Computed values

Calculations on Al substituting for Ge (next to 1 Ge and 3 Si) in Ge3Si [P63mc] (under -1.6% of biaxial strain in the (0001) plane, 1 in 24) with PBEsol yield a cell parameter a of 3.903 Å, a unit cell dimension c of 13.14 Å, a doped-site bond distance d$_{avg}$, averaged over the 4 nearest neighbours of 2.413 Å and a change in average atomic volume of 0.605 %. Calculations on In$_2$GaAlP$_4$ [Cm] with PBEsol yield a cell parameter a of 26.22 Å, a length of lattice vector b of 4.001 Å, a unit cell dimension c of 6.941 Å and a conventional-cell β of 95.09 °. With PBE, we obtain for magnesium metasilicate [C2/m] a cell parameter a of 10.79 Å, a length of lattice vector b of 2.829 Å and a unit cell dimension c of 6.379 Å. Calculations on a Bi-for-Sn substitution (next to 1 S and 5 Se) in TiSn$_2$SSe$_5$ [Cm] (1 in 6) with PBE+D3(BJ) yield a cell parameter a of 13.44 Å, a length of lattice vector b of 3.695 Å, a unit cell dimension c of 8.858 Å, a doped-site bond distance d$_{avg}$, averaged over the 6 nearest neighbours of 2.828 Å and a change in average atomic volume of 1.374 %. With PBEsol, we obtain for I substituting for Cl in LiInAsCl [R3m] (1 in 7) a cell parameter a of 4.234 Å, a unit cell dimension c of 20.37 Å, a doped-site bond distance d$_{avg}$, averaged over the 4 nearest neighbours of 2.858 Å and a change in average atomic volume of 1.915 %. Calculations on an In-for-Mg substitution (site 2 of 2) in ordered Mg$_{0.4}$Zn$_{0.6}$S [R3m] (1 in 8) with r2SCAN yield a cell parameter a of 3.891 Å, a unit cell dimension c of 48.24 Å, a doped-site bond distance d$_{avg}$, averaged over the 4 nearest neighbours of 2.608 Å and a change in average atomic volume of 1.399 %. Calculations on TiNbN$_2$ [P$\bar{6}$m2] with PBE yield a cell parameter a of 2.964 Å and a unit cell dimension c of 5.354 Å. With PBEsol, we obtain for SiGe$_2$N$_4$ [P2$_1$/m] a cell parameter a of 7.913 Å, a length of lattice vector b of 3.035 Å and a unit cell dimension c of 7.944 Å. With PBE, we obtain for InGaAlN$_3$ [P3m1] a cell parameter a of 3.301 Å and a unit cell dimension c of 16.22 Å. Calculations on Ti substituting for Al in MgScAlO4 [R3m] (under +0.5% of biaxial strain in the (0001) plane (on the ordered crystal's own axes), 1 in 4) with PBE yield a cell parameter a of 3.285 Å, a unit cell dimension c of 25.29 Å, a doped-site bond distance d$_{avg}$, averaged over the 5 nearest neighbours of 1.991 Å and a change in average atomic volume of 1.305 %. With PBE+D3(BJ), we obtain for VPt3Se8 [P-3m1] a cell parameter a of 7.419 Å, a unit cell dimension c of 5.028 Å, a density of 8.786 g/cm^3, an average nearest-neighbor distance of 2.516 Å and a mean interlayer d-spacing of 5.028 Å. Calculations on Hf$_2$Si$_3$C$_5$ [P3m1] with PBEsol yield a cell parameter a of 3.255 Å and a unit cell dimension c of 13.62 Å. With PBE, we obtain for TiTaO$_4$ [I4$_1$md] a cell parameter a of 6.741 Å and a unit cell dimension c of 6.064 Å. With r2SCAN, we obtain for an In-for-Hg substitution (next to 4 Te) in Cd$_2$Hg$_2$SeTe$_3$ [R3m] (1 in 8) a cell parameter a of 4.605 Å, a unit cell dimension c of 44.61 Å, a doped-site bond distance d$_{avg}$, averaged over the 4 nearest neighbours of 2.840 Å and a change in average atomic volume of 0.849 %. Calculations on a Mn-for-Cr substitution in chromium(III) fluoride [R$\bar{3}$c] (1 in 8) with r2SCAN yield a cell parameter a of 4.913 Å, a unit cell dimension c of 13.32 Å, a doped-site bond distance d$_{avg}$, averaged over the 6 nearest neighbours of 1.925 Å and a change in average atomic volume of 0.923 %. Calculations on Bi$_3$V$_3$N$_8$ [Pm] with PBE yield a cell parameter a of 7.850 Å, a length of lattice vector b of 3.385 Å and a unit cell dimension c of 9.391 Å. With PBE, we obtain for a Pt-for-Ni substitution in C15 HfNi$_2$ [Fd$\bar{3}$m] (1 in 16) a cell parameter a of 6.961 Å, a doped-site bond distance d$_{avg}$, averaged over the 6 nearest neighbours of 2.534 Å and a change in average atomic volume of 1.732 %. With PBE, we obtain for Cd$_8$S$_4$Se$_3$Te [Pm] a cell parameter a of 7.477 Å, a length of lattice vector b of 4.323 Å and a unit cell dimension c of 14.36 Å. Calculations on a P-for-S substitution (site 2 of 3) in NbWS$_3$Se [Pmm2] (8.33% P) with PBE+D3(BJ) yield a cell parameter a of 3.266 Å, a length of lattice vector b of 12.05 Å, a unit cell dimension c of 5.660 Å, a doped-site bond distance d$_{avg}$, averaged over the 3 nearest neighbours of 2.438 Å and a change in average atomic volume of -0.457 %. With PBEsol, we obtain for YSc$_2$In$_2$N$_5$ [R$\bar{3}$m] a cell parameter a of 3.297 Å and a unit cell dimension c of 39.34 Å. Calculations on a Bi-for-Ge substitution in ordered Ge$_{0.5}$Si$_{0.5}$O$_2$ [Cmmm] (1 in 4) with PBEsol yield a cell parameter a of 6.165 Å, a length of lattice vector b of 6.330 Å, a unit cell dimension c of 2.868 Å, a doped-site bond distance d$_{avg}$, averaged over the 6 nearest neighbours of 2.121 Å and a change in average atomic volume of 8.149 %. Calculations on ordered Ta$_{0.6}$Nb$_{0.4}$N [Amm2] with r2SCAN yield a cell parameter a of 2.881 Å, a length of lattice vector b of 2.943 Å and a unit cell dimension c of 25.50 Å. With PBE, we obtain for TaSbO$_5$ [C2/m] a cell parameter a of 7.825 Å, a length of lattice vector b of 7.718 Å and a unit cell dimension c of 6.830 Å. With r2SCAN, we obtain for ordered Ta$_{1.5}$Nb$_{0.5}$C [P2/m] a cell parameter a of 5.399 Å, a length of lattice vector b of 3.120 Å, a unit cell dimension c of 9.901 Å and a conventional-cell β of 90.09 °.